| compound | space group | theory | result |
|---|---|---|---|
| AgVI₃ | R3̄, rhombohedral | r2SCAN+U+rVV10 | DOS effective mass md* of the conduction band 3.7 m₀; conduction band effective density of states Nc at 300 K 1.8e+20 per cm³; energy separation to the next conduction band of the same spin 0.01 eV; separation between Ec↑ and Ec↓ 0.07 eV; mh* 2.6 m₀; density-of-states mass md* for holes 4.3 m₀ |
| C₆H₁₀AuCl | P4₁, tetragonal | r2SCAN+rVV10 | DOS effective mass md* of the conduction band 5.8 m₀; conduction band effective density of states Nc at 300 K 3.5e+20 per cm³; E_CB2 − E_CB1 0.00 eV; mh* 2.7 m₀; density-of-states mass md* for holes 6.9 m₀; 300 K effective density of valence-band states NV 4.6e+20 per cm³ |
| BaCdP | C2/m, monoclinic | r2SCAN+rVV10 | DOS effective mass md* of the conduction band 0.45 m₀; conduction band effective density of states Nc at 300 K 7.5e+18 per cm³; E_CB2 − E_CB1 0.94 eV; mh* 1.5 m₀; density-of-states mass md* for holes 2.3 m₀; 300 K effective density of valence-band states NV 8.8e+19 per cm³ |
| C₄H₂Cl₂N₂S | P2₁/c, monoclinic | r2SCAN+rVV10 | DOS effective mass md* of the conduction band 7.8 m₀; conduction band effective density of states Nc at 300 K 5.5e+20 per cm³; E_CB2 − E_CB1 0.00 eV; mh* 8.5 m₀; density-of-states mass md* for holes 8.8 m₀; 300 K effective density of valence-band states NV 6.5e+20 per cm³ |
| GaNpSn₂Br₈ | P2/m, monoclinic | r2SCAN+rVV10 | DOS effective mass md* of the conduction band 9.2 m₀; conduction band effective density of states Nc at 300 K 7e+20 per cm³; energy separation to the next conduction band of the same spin 0.08 eV; mh* 8.3 m₀; density-of-states mass md* for holes 7.2 m₀; 300 K effective density of valence-band states NV 4.8e+20 per cm³ |
| RbNaMoF6 | P-31c | r2SCAN+U | DOS effective mass md* of the conduction band 12 m₀; conduction band effective density of states Nc at 300 K 1.1e+21 per cm³; energy separation to the next conduction band of the same spin 0.00 eV; separation between Ec↑ and Ec↓ 1.08 eV; density-of-states mass md* for holes 26 m₀; 300 K effective density of valence-band states NV 3.3e+21 per cm³ |
| K₄Mo₅O₁₅(SeO₃)₂·2H₂O | C2, monoclinic | r²SCAN | DOS effective mass md* of the conduction band 11 m₀; conduction band effective density of states Nc at 300 K 9.2e+20 per cm³; E_CB2 − E_CB1 0.00 eV; mh* 42 m₀; density-of-states mass md* for holes 13 m₀; 300 K effective density of valence-band states NV 1.2e+21 per cm³ |
| ScP₂O₇ | P2₁, monoclinic | r²SCAN | DOS effective mass md* of the conduction band 9.1 m₀; conduction band effective density of states Nc at 300 K 6.8e+20 per cm³; energy separation to the next conduction band of the same spin 0.00 eV; mh* 5.3 m₀; density-of-states mass md* for holes 3.7 m₀; 300 K effective density of valence-band states NV 1.8e+20 per cm³ |
| KRhO₂ | R3̄m, rhombohedral | r²SCAN | DOS effective mass md* of the conduction band 4.4 m₀; conduction band effective density of states Nc at 300 K 2.3e+20 per cm³; E_CB2 − E_CB1 0.80 eV; mh* 8.0 m₀; density-of-states mass md* for holes 22 m₀; 300 K effective density of valence-band states NV 2.6e+21 per cm³ |
| CuRh₂O₆ | Pmn2₁, orthorhombic | r²SCAN | DOS effective mass md* of the conduction band 6.7 m₀; conduction band effective density of states Nc at 300 K 4.4e+20 per cm³; energy separation to the next conduction band of the same spin 0.00 eV; mh* 4.5 m₀; density-of-states mass md* for holes 8.4 m₀; 300 K effective density of valence-band states NV 6.1e+20 per cm³ |
| C₁₆H₁₈N₄Na₂O₁₂V₂ | P1̄, triclinic | r2SCAN+rVV10 | DOS effective mass md* of the conduction band 2.9 m₀; conduction band effective density of states Nc at 300 K 1.2e+20 per cm³; E_CB2 − E_CB1 0.41 eV; mh* 1.4 m₀; density-of-states mass md* for holes 5.8 m₀; 300 K effective density of valence-band states NV 3.5e+20 per cm³ |
| Tl₂HfI₄Br₂ | C2/m, monoclinic | r2SCAN+rVV10 | DOS effective mass md* of the conduction band 1.6 m₀; conduction band effective density of states Nc at 300 K 5e+19 per cm³; E_CB2 − E_CB1 0.28 eV; mh* 0.98 m₀; density-of-states mass md* for holes 2.0 m₀; 300 K effective density of valence-band states NV 7e+19 per cm³ |
| C₈H₆Br₄ | P1̄, triclinic | r2SCAN+rVV10 | DOS effective mass md* of the conduction band 5.7 m₀; conduction band effective density of states Nc at 300 K 3.4e+20 per cm³; E_CB2 − E_CB1 0.73 eV; mh* 2.9 m₀; density-of-states mass md* for holes 4.0 m₀; 300 K effective density of valence-band states NV 2e+20 per cm³ |
| Ba4Te3S | Pmmm | r2SCAN+rVV10 | DOS effective mass md* of the conduction band 0.76 m₀; conduction band effective density of states Nc at 300 K 1.7e+19 per cm³; E_CB2 − E_CB1 0.02 eV; mh* 0.73 m₀; density-of-states mass md* for holes 0.89 m₀; 300 K effective density of valence-band states NV 2.1e+19 per cm³ |
| Na₂HfGe₂O₇ | P1̄, triclinic | r²SCAN | DOS effective mass md* of the conduction band 0.45 m₀; conduction band effective density of states Nc at 300 K 7.6e+18 per cm³; E_CB2 − E_CB1 1.38 eV; mh* 5.3 m₀; density-of-states mass md* for holes 7.8 m₀; 300 K effective density of valence-band states NV 5.4e+20 per cm³ |
| C₁₄H₈CuN₄S₂ | C2/c, monoclinic | r2SCAN+rVV10 | DOS effective mass md* of the conduction band 15 m₀; conduction band effective density of states Nc at 300 K 1.4e+21 per cm³; energy separation to the next conduction band of the same spin 0.00 eV; separation between Ec↑ and Ec↓ 0.70 eV; mh* 13 m₀; density-of-states mass md* for holes 6.3 m₀ |
| ScIrZn4 | F-43m | r²SCAN | DOS effective mass md* of the conduction band 4.6 m₀; conduction band effective density of states Nc at 300 K 2.5e+20 per cm³; E_CB2 − E_CB1 0.17 eV; mh* 0.19 m₀; density-of-states mass md* for holes 0.63 m₀; 300 K effective density of valence-band states NV 1.3e+19 per cm³ |
| K4Au3I | R-3m | r²SCAN | DOS effective mass md* of the conduction band 1.1 m₀; conduction band effective density of states Nc at 300 K 3e+19 per cm³; E_CB2 − E_CB1 0.90 eV; mh* 0.37 m₀; density-of-states mass md* for holes 0.35 m₀; 300 K effective density of valence-band states NV 5.3e+18 per cm³ |
| K2ScGaF6 | Fm-3m | r²SCAN | DOS effective mass md* of the conduction band 4.7 m₀; conduction band effective density of states Nc at 300 K 2.6e+20 per cm³; E_CB2 − E_CB1 0.16 eV; mh* 1.4 m₀; density-of-states mass md* for holes 3.2 m₀; 300 K effective density of valence-band states NV 1.4e+20 per cm³ |
| PrHBr₂ | R3m, rhombohedral | r2SCAN+rVV10 | DOS effective mass md* of the conduction band 5.9 m₀; conduction band effective density of states Nc at 300 K 3.6e+20 per cm³; E_CB2 − E_CB1 0.00 eV; mh* 1.3 m₀; density-of-states mass md* for holes 1.3 m₀; 300 K effective density of valence-band states NV 3.8e+19 per cm³ |
| Ra₂Cu₂CmNbO₈ | P4/mmm, tetragonal | r²SCAN | DOS effective mass md* of the conduction band 2.0 m₀; conduction band effective density of states Nc at 300 K 7.1e+19 per cm³; energy separation to the next conduction band of the same spin 0.00 eV; mh* 4.4 m₀; density-of-states mass md* for holes 4.3 m₀; 300 K effective density of valence-band states NV 2.2e+20 per cm³ |
| Cu₂VO₄(OH) | P2₁2₁2₁, orthorhombic | r²SCAN | DOS effective mass md* of the conduction band 11 m₀; conduction band effective density of states Nc at 300 K 9.1e+20 per cm³; energy separation to the next conduction band of the same spin 0.00 eV; mh* 23 m₀; density-of-states mass md* for holes 10 m₀; 300 K effective density of valence-band states NV 7.9e+20 per cm³ |
| PdC₈O₂N₂H₁₀I₂ | P1̄, triclinic | r2SCAN+rVV10 | DOS effective mass md* of the conduction band 6.1 m₀; conduction band effective density of states Nc at 300 K 3.8e+20 per cm³; E_CB2 − E_CB1 1.00 eV; mh* 2.6 m₀; density-of-states mass md* for holes 3.1 m₀; 300 K effective density of valence-band states NV 1.4e+20 per cm³ |
| GeSbTe₃ | R3̄, rhombohedral | r2SCAN+rVV10 | DOS effective mass md* of the conduction band 0.12 m₀; conduction band effective density of states Nc at 300 K 1.1e+18 per cm³; E_CB2 − E_CB1 0.81 eV; mh* 0.45 m₀; density-of-states mass md* for holes 1.8 m₀; 300 K effective density of valence-band states NV 6.3e+19 per cm³ |
| Sr2ZnH6 | P-3m1 | r²SCAN | DOS effective mass md* of the conduction band 0.40 m₀; conduction band effective density of states Nc at 300 K 6.3e+18 per cm³; E_CB2 − E_CB1 2.59 eV; mh* 0.44 m₀; density-of-states mass md* for holes 1.0 m₀; 300 K effective density of valence-band states NV 2.7e+19 per cm³ |
| Sr₂YCo₂GaO₇ | Ima2, orthorhombic | r2SCAN+U | DOS effective mass md* of the conduction band 0.73 m₀; conduction band effective density of states Nc at 300 K 1.6e+19 per cm³; energy separation to the next conduction band of the same spin 0.00 eV; mh* 1.4 m₀; density-of-states mass md* for holes 3.6 m₀; 300 K effective density of valence-band states NV 1.7e+20 per cm³ |
| MgAl₄O₇ | C2/c, monoclinic | r²SCAN | DOS effective mass md* of the conduction band 0.41 m₀; conduction band effective density of states Nc at 300 K 6.6e+18 per cm³; E_CB2 − E_CB1 3.20 eV; mh* 4.5 m₀; density-of-states mass md* for holes 4.0 m₀; 300 K effective density of valence-band states NV 2e+20 per cm³ |
| C₁₈H₂₆N₄O₁₂Zn | P1̄, triclinic | r2SCAN+rVV10 | DOS effective mass md* of the conduction band 11 m₀; conduction band effective density of states Nc at 300 K 8.7e+20 per cm³; E_CB2 − E_CB1 0.21 eV; mh* 27 m₀; density-of-states mass md* for holes 13 m₀; 300 K effective density of valence-band states NV 1.1e+21 per cm³ |
| NiP₃O₉ | Pbcm, orthorhombic | r2SCAN+U | DOS effective mass md* of the conduction band 30 m₀; conduction band effective density of states Nc at 300 K 4.2e+21 per cm³; energy separation to the next conduction band of the same spin 0.00 eV; mh* 4.6 m₀; density-of-states mass md* for holes 4.9 m₀; 300 K effective density of valence-band states NV 2.7e+20 per cm³ |
| KGdO₂ | R3̄m, rhombohedral | r²SCAN | DOS effective mass md* of the conduction band 1.5 m₀; conduction band effective density of states Nc at 300 K 4.6e+19 per cm³; energy separation to the next conduction band of the same spin 0.52 eV; mh* 3.7 m₀; density-of-states mass md* for holes 8.7 m₀; 300 K effective density of valence-band states NV 6.5e+20 per cm³ |
| IrAsS | Pmn2₁, orthorhombic | r²SCAN | DOS effective mass md* of the conduction band 1.2 m₀; conduction band effective density of states Nc at 300 K 3.4e+19 per cm³; E_CB2 − E_CB1 0.00 eV; mh* 0.53 m₀; density-of-states mass md* for holes 0.80 m₀; 300 K effective density of valence-band states NV 1.8e+19 per cm³ |
| Mn₅Nb(PO₄)₆ | P1, triclinic | r2SCAN+U | DOS effective mass md* of the conduction band 3.9 m₀; conduction band effective density of states Nc at 300 K 1.9e+20 per cm³; energy separation to the next conduction band of the same spin 0.39 eV; separation between Ec↑ and Ec↓ 0.06 eV; mh* 3.4 m₀; density-of-states mass md* for holes 2.2 m₀ |